## PtPd<sub>2</sub>Zn<sub>6</sub> [C2/m], biaxially strained by -0.75% in the (001) plane
BEEF-vdW results
density of electronic states g(E) within roughly 0.2 eV on either side of the Fermi level: 0.258 states/eV per atom

## In<sub>2</sub>Ga<sub>2</sub>SbTe<sub>3</sub> [Imm2], constrained to the Al<sub>2</sub>In<sub>2</sub>SbTe<sub>3</sub> lattice
r²SCAN results
density of electronic states g(E) within roughly 0.2 eV on either side of the Fermi level: 0.319 states/eV per atom

## YAgCuSn [F-43m], on the lattice of YAgCuPb
HSE results
density of electronic states g(E) within roughly 0.2 eV on either side of the Fermi level: 0.261 states/eV per atom

## Ni<sub>2</sub>CuIn<sub>2</sub> [P-3m1]
GGA-PBEsol results
density of electronic states g(E) within roughly 0.2 eV on either side of the Fermi level: 0.585 states/eV per atom

## PtCu<sub>3</sub> [P4/nmm], biaxially strained by +1.2% in the (001) plane
r²SCAN results
density of electronic states g(E) within roughly 0.2 eV on either side of the Fermi level: 0.455 states/eV per atom
mean biaxial stress (tension positive): 1.077 GPa

## potassium ruthenium fluoride K₂RuF₆ [P3̄m1, trigonal]
PBEsol+SOC results
density of electronic states g(E) within roughly 0.2 eV on either side of the Fermi level: 0.761 states/eV per atom
maximum local spin moment: 1.491 μ_B
max. abs. orbital moment on a single atom: 0.238 μ_B

## Rh<sub>5</sub>TlAl<sub>4</sub> [P4/mmm], under +2.4% shear between [100] and [001]
r²SCAN results
density of electronic states g(E) within roughly 0.2 eV on either side of the Fermi level: 0.254 states/eV per atom
energy relative to the unstrained structure: 1.064 meV/atom
shear stress σ<sub>s</sub>: 1.003 GPa

## W<sub>5</sub>RuNi<sub>2</sub> [P-4m2]
r²SCAN results
density of electronic states g(E) within roughly 0.2 eV on either side of the Fermi level: 0.791 states/eV per atom

## PdAuCu3 [C2/c]
GGA-PBEsol results
density of electronic states g(E) within roughly 0.2 eV on either side of the Fermi level: 0.310 states/eV per atom
shear modulus (VRH average): 51.64 GPa
aggregate Young's modulus Y (VRH): 141.2 GPa
Poisson's ratio (Hill): 0.367
longitudinal wave velocity of the polycrystalline aggregate: 4.447 km/s
polycrystalline shear wave velocity: 2.036 km/s

## Lu4ZrAg5 [P4/mmm], +1.8% shear strain between [001] and [110]
HSE results
density of electronic states g(E) within roughly 0.2 eV on either side of the Fermi level: 0.608 states/eV per atom
energy relative to the unstrained structure: 1.003 meV/atom
shear stress σ<sub>s</sub>: 0.774 GPa

## CrCu<sub>2</sub>ZnN [P4/mmm], biaxially strained by -4.5% in the (001) plane
PBEsol+SOC results
density of electronic states g(E) within roughly 0.2 eV on either side of the Fermi level: 0.511 states/eV per atom
maximum local spin moment: 1.232 μ_B
max. abs. orbital moment on a single atom: 0.008 μ_B

## CoIrPt<sub>2</sub>Cu<sub>2</sub> [C2/m]
DFT-LDA results
density of electronic states g(E) within roughly 0.2 eV on either side of the Fermi level: 1.101 states/eV per atom
spin polarization near E<sub>F</sub>: -43.07 %
maximum local spin moment: 1.780 μ_B

## β-WB, biaxially strained by +1.2% in the (001) plane
HSE results
density of electronic states g(E) within roughly 0.2 eV on either side of the Fermi level: 0.334 states/eV per atom
avg. Fermi velocity v<sub>F</sub>: 7.773 10⁵ m/s
energy relative to the unstrained structure: 6.381 meV/atom
mean biaxial stress (tension positive): 8.018 GPa

## CrIrGa [P3m1]
rMGGAC results
density of electronic states g(E) within roughly 0.2 eV on either side of the Fermi level: 0.540 states/eV per atom
spin polarization near E<sub>F</sub>: 66.23 %
maximum local spin moment: 3.411 μ_B

## Ag<sub>8</sub>Cu [C2/m], biaxially strained by +3% in the (100) plane
GGA-PBEsol results
density of electronic states g(E) within roughly 0.2 eV on either side of the Fermi level: 0.259 states/eV per atom
energy relative to the unstrained structure: 16.02 meV/atom
mean biaxial stress (tension positive): 5.017 GPa

## full-Heusler Co<sub>2</sub>MnGa, biaxially strained by +3.6% in the (001) plane
GGA-PBEsol results
density of electronic states g(E) within roughly 0.2 eV on either side of the Fermi level: 0.707 states/eV per atom
avg. Fermi velocity v<sub>F</sub>: 1.741 10⁵ m/s
spin polarization near E<sub>F</sub>: 60.14 %
maximum local spin moment: 2.661 μ_B
energy relative to the unstrained structure: 20.97 meV/atom
mean biaxial stress (tension positive): 8.658 GPa
measured: unstrained Co2MnGa (L21, Fm-3m): ordered moment = 3 μB (for Mn)

## LaPtAu<sub>2</sub> [C2/c]
N12-SX results
density of electronic states g(E) within roughly 0.2 eV on either side of the Fermi level: 0.345 states/eV per atom

## Sc4NiPt2Pd [R-3m]
r²SCAN results
density of electronic states g(E) within roughly 0.2 eV on either side of the Fermi level: 0.604 states/eV per atom

## WGe2 [I4/mmm], +2.4% biaxial strain in the (110) plane
optB88-vdW results
density of electronic states g(E) within roughly 0.2 eV on either side of the Fermi level: 0.369 states/eV per atom
avg. Fermi velocity v<sub>F</sub>: 4.516 10⁵ m/s
energy relative to the unstrained structure: 19.48 meV/atom
mean biaxial stress (tension positive): 7.495 GPa

## Ta<sub>4</sub>B<sub>3</sub>P [R-3m]
GGA-PBEsol results
density of electronic states g(E) within roughly 0.2 eV on either side of the Fermi level: 0.241 states/eV per atom

## FeHf<sub>2</sub>Ga<sub>2</sub> [P4/mbm]
optB88-vdW results
density of electronic states g(E) within roughly 0.2 eV on either side of the Fermi level: 0.603 states/eV per atom
spin polarization near E<sub>F</sub>: -12.32 %
maximum local spin moment: 1.571 μ_B

## TiFe<sub>2</sub>Al [P4/mmm]
DFT-LDA results
density of electronic states g(E) within roughly 0.2 eV on either side of the Fermi level: 1.148 states/eV per atom
avg. Fermi velocity v<sub>F</sub>: 2.248 10⁵ m/s
spin polarization near E<sub>F</sub>: -17.59 %
maximum local spin moment: 0.155 μ_B

## AgAu<sub>5</sub>P [P4/mmm]
r²SCAN results
density of electronic states g(E) within roughly 0.2 eV on either side of the Fermi level: 0.314 states/eV per atom

## NaGeBi [P6<sub>3</sub>mc]
GGA-PBEsol results
density of electronic states g(E) within roughly 0.2 eV on either side of the Fermi level: 0.124 states/eV per atom